Calculated properties

Formula, Space group, Functional, E_form [eV per atom]
Cs4CuCl5, No. 38, r2SCAN+rVV10, -2.0
double perovskite Sr2FeSbO6, No. 14, r2SCAN+U, -2.4